Calculated properties

crystal, space group, case, functional, remark, result
fluorine-terminated bixbyite-type In2O3(111) with a F surface density of 3.4 nm⁻², -, "reaction In* + F* + HCl(g) → InCl* + HF(g) at a top In atom (originally bonded to 3 O and 3 F), 1.78 nm² supercell", ωB97M-V//r2SCAN+rVV10, not checked against measurements, reaction energy for uptake of the ligand -0.43 eV
amorphous Ga-Zn-O with Ga:Zn = 1:2, -, "O atom (bonded to 4 Zn at 1.91 to 2.03 Å), defect-free quenched configuration #2", r2SCAN with semicore states, such values missed their lab check; a learned potential made the glass, ¹⁷O quadrupole coupling constant (C_Q) 1.28 MHz
SiH2Cl2 coadsorbed with a pre-existing acetylacetonate adlayer (1.9 acac per nm²) on a Ni/Si-terminated NiSi(111) slab, -, "1.54 nm² cell, acac: acetylacetonate", rev-vdW-DF2, -, "shortest interfacial Si–Ni bond, adsorbate Si to surface Ni 2.35 Å; nearest-neighbor distance from adsorbate Si to surface Si 2.65 Å; shortest interfacial H–Ni bond, adsorbate H to surface Ni 1.53 Å; length of the Cl–Si bond in the adsorbed state 2.12 Å; d_max(Si-H) within the adsorbate 1.79 Å"
MoH2Cp2 adsorbed on Si-terminated hexagonal MoSi2(10-11), -, -, optB88-vdW//rev-vdW-DF2, the same calculation in rev-vdW-DF2 missed its lab check on binding energies, Gibbs adsorption energy within the harmonic approximation at 200 °C and 10 Pa -0.03 eV; Gibbs adsorption energy within the harmonic approximation at 300 °C and 10 Pa 0.24 eV; Gibbs adsorption energy within the harmonic approximation at 400 °C and 10 Pa 0.50 eV
a free-standing (001) film of 6 cation layers cut from anatase (I41/amd) TiO2, -, "2×2 cell, with 3 H2O taken up on each face per 57 Å² cell", r2SCAN+rVV10, not checked against measurements; sensitive to the arrangement of H, "absolute electrostatic potential energy difference between the vacuum regions on either side of the slab 0.00 eV; ionization energy shift with respect to the bare film (referenced to the bulk band edge, average of both faces) -0.09 eV"
monoclinic-phase HfO2(001) capacitor with TaN(001) electrodes, -, model's only N atom bonded to four Ta in the electrode in a stack, PBEsol on r2SCAN geometries, "atoms' shifts narrowly missed their lab check; one small model of the interface; the stack has a lower, rebuilt form", initial-state core-level binding-energy shift (CLS) of N 1s relative to the mean for the electrode's interior sites -0.59 eV
InAl7N8, Cm, "interstitial As atom (As(i)), chemically ordered alloy", DD-RSH-CAM, a lower state may be missing; not converged with the cell's size; this method missed its lab check, (0/-) charge transition level above the VBM 3.52 eV; (0/-) charge transition level below the CBM 1.71 eV
4H-carborundum, -, "interstitial B atom (B(i)), total spin moment of 0 μB in the +1 charge state and 1 μB in the 0 charge state, with a metastable structure in the +1 charge state", DD-r2SCAN, one charge is never the lowest (negative U); such values missed their lab check, "vertical luminescence energy for conduction-band electron capture, initial defect charge +1 0.93 eV; Franck-Condon photoionization energy for electron release from charge 0 1.92 eV; vertical emission energy for radiative hole capture at charge state 0 1.58 eV; vertical excitation energy from the VBM to the defect level, initial charge state +1 2.57 eV"